First-principles data

Formula, Space group, Functional, Result
Sc4RhCu2In, R-3m, r²SCAN, shortest Sc–Rh distance 2.66 angstrom; shortest Sc–Cu distance 2.77 angstrom; shortest Sc–In distance 2.95 angstrom
CuAu2InTe4, I-42m, r²SCAN+rVV10, shortest Cu–Te distance 2.53 angstrom; shortest Au–Te distance 2.69 angstrom; shortest In–Te distance 2.81 angstrom
CuAsP, P21/c, r²SCAN, d_NN(P–P) 2.21 angstrom; shortest Cu–P distance 2.23 angstrom; shortest As–P distance 2.33 angstrom
Na4GaBr5, C2/m, r²SCAN+rVV10, shortest Na–Br distance 2.94 angstrom; shortest Ga–Br distance 3.07 angstrom
V2Rh3Zn, P4/mmm, r²SCAN, shortest V–Rh distance 2.56 angstrom; shortest Rh–Zn distance 2.64 angstrom
Mg3Zr3N, Fd-3m, r²SCAN, shortest Zr–N distance 2.35 angstrom; d_NN(Mg–Mg) 2.78 angstrom
BaP4Te2, Pnma, r²SCAN+rVV10, d_NN(P–P) 2.21 angstrom; shortest P–Te distance 2.47 angstrom; shortest Ba–P distance 3.27 angstrom
disodium acetylide (Na2C2), I41/acd, r²SCAN, d_NN(C–C) 1.25 angstrom; shortest Na–C distance 2.60 angstrom
CsUOBr4, C2/m, r²SCAN+rVV10, shortest U–O distance 2.06 angstrom; shortest U–Br distance 2.72 angstrom; shortest Cs–Br distance 3.60 angstrom
Na3US4, Cmmm, r²SCAN, shortest U–S distance 2.53 angstrom; shortest Na–S distance 2.80 angstrom
Sr4TeS3, R-3m, r²SCAN+rVV10, shortest Sr–S distance 3.04 angstrom; shortest Sr–Te distance 3.25 angstrom
Na2LiOCl, P4/mmm, r²SCAN, shortest Li–O distance 1.84 angstrom; shortest Na–O distance 2.29 angstrom; shortest Na–Cl distance 2.94 angstrom
Ba4GaBi, C2/c, r²SCAN, shortest Ba–Ga distance 3.46 angstrom; shortest Ba–Bi distance 3.68 angstrom
CsRbVS3, C2/m, r²SCAN+rVV10, shortest V–S distance 2.14 angstrom; shortest Rb–S distance 3.31 angstrom; shortest Cs–S distance 3.47 angstrom
LaAu2O4, C2/c, r²SCAN, shortest Au–O distance 2.01 angstrom; shortest La–O distance 2.52 angstrom
tantalum disulphide (TaS2), C2/m, r²SCAN+rVV10, shortest Ta–S distance 2.41 angstrom